First-principles data

[HSE] Re₅Sc [C2/m]: volume = 15 Å³ per atom
[HSE03] ScTi2N3 [P-3m1], on the lattice of ScHf2N3: density of states within about 0.2 eV of the Fermi level = 0.300 states/eV per atom
[rigid-ion Morse (force field)] SnCa₂O₄ [Pbam], under biaxial strain of +1% in the (100) plane: energy relative to the unstrained cell = 2.015 meV/atom, mean in-plane stress, positive in tension = 2.429 GPa
[MACE-MPA-0 (machine-learned potential)] CuPO₃ [P4₂/mnm] (remark: without LO-TO splitting): highest zone-center phonon = 1117 cm⁻¹
[HSE] RbCu2Zn2As3 [P-4m2]: density of states within about 0.2 eV of the Fermi level = 0.316 states/eV per atom
[r²SCAN] Hf2SnV2S10 [P-3m1], on the lattice of Hf2SnV2Se10: magnetic moment = 0.1 μB per atom
[GFN1-xTB (tight binding)] ordered AgCl₀.₅I₀.₅ [P3m1], +1.5% strain along the [112̄0] axis, no transverse cell relaxation: energy relative to the unstrained cell = 1.111 meV/atom, uniaxial stress, positive in tension = 0.734 GPa
[HSE] Zr₄AsSe₅ [C2/m], under biaxial strain of -2.4% in the (001) plane: volume = 23 Å³ per atom
[r²SCAN] SnNiErLi [F4̄3m]: magnetic moment = 0.7 μB per atom
[PET-OMat-S (machine-learned potential)] Pt₃Co₂IrMo₂ [Pmm2]: bulk modulus = 244 GPa
[r²SCAN] Al₆N₄PAs [P3m1]: density of states within about 0.4 eV of the Fermi level = 0.076 states/eV per atom, shear modulus (Hill average) = 68.52 GPa, Young's modulus (Hill average) = 176.4 GPa, elastic constant C11 = 233.4 GPa, elastic constant C12 = 73.65 GPa, elastic constant C13 = 94.98 GPa
[GAM] SnHg₅Se₅Te [Pmm2]: volume = 35 Å³ per atom